Computed values

Neutral Mn on the Ca site in a sheet of Ca$_{2}$MnBr$_{6}$ (27-atom cell, from the pure elements) was studied in HSE06, where its ΔE$_{f}$ equals 2.78 eV.

Within vdW-DF3-opt2, a (100) slab of IrPt [#129] (9.6 Å film) (remark: doubtful: it includes the strain energy of another functional's geometry) is found to have a surface formation energy of 2.83 J m-2.

Within HISS, the (11-20) surface of Ta2TiSiC4 [P3m1] (6.5 Å film) is found to have a calculated electronic band gap of 0.00 eV.

Na substituting for Se in β-GaSe [P63/mmc] (1 in 16) was studied in r2SCAN+D3(BJ) (remark: doubtful), where its substitution energy E$_{sub}$ equals 2.19 eV.

Within MACE-MPA-0 (machine-learned potential), a (10$\bar{1}$0) slab of Sc$_{2}$Co$_{3}$Si [#194] (12.9 Å film) is found to have a surface formation energy of 2.05 J m-2.

Sn$_{2}$Cd$_{2}$PbSeTe$_{4}$ [#65] was studied in PBEsol, where its formation energy equals -0.30 eV per atom.

Within MS0, LaMoO4 [I41/amd] is found to have a largest single-site spin moment (m$_{max}$) of 0.730 μB.

A Na-on-Sn substitution in Au$_{5}$Sn [#155] (1 in 4) was studied in r2SCAN, where its a-axis length equals 5.106 angstrom, its lattice constant c equals 14.54 angstrom, its average nearest-neighbor distance at the 12-coordinate dopant site equals 2.941 angstrom and its relative change in mean atomic volume equals -0.739 %.

Cs$_{3}$TaS$_{2}$Se$_{2}$ [#42] was studied in DD-r2SCANH, where its calculated electronic band gap equals 4.44 eV.

Within vdW-DF-cx, a Rh-on-Si substitution in hexagonal WSi$_{2}$ [#180] (1 in 18) (remark: doubtful: it includes the strain energy of another functional's geometry) is found to have a substitution energy E$_{sub}$ of 0.19 eV.

The (001) surface of TlHgCl3 [Pnma] (13.9 Å film) was studied in HSE06, where its E$_{vac}$ − E$_{CBM}$ equals 3.12 eV.

A (001) slab of Zr$_{5}$Te$_{4}$ [#87] (5.7 Å film) was studied in LDA, where its work function equals 3.61 eV.

A (100) slab of FeIr$_{2}$ [#12] (9.3 Å film) was studied in PBEsol (remark: not the ground state), where its density of electronic states g(E) within roughly 0.2 eV on either side of the Fermi level equals 1.276 states/eV per atom, its near-E$_{F}$ spin polarization equals 1.13 % and its largest single-site spin moment (m$_{max}$) equals 2.277 μB.

The (010) surface of YSeO3F [P21/m] (3.5 Å film) was studied in HSE06, where its ionization potential (IP) equals 7.15 eV.

Within TASK, BeCuGaSe$_{3}$ [#8] (remark: doubtful) is found to have an electron band mass of 0.21 m_0.

A sheet of NbW2S4Te2 [Cm] (1 layer) was studied in BEEF-vdW (remark: doubtful: it includes the strain energy of another functional's geometry), where its formation energy equals -0.59 eV per atom.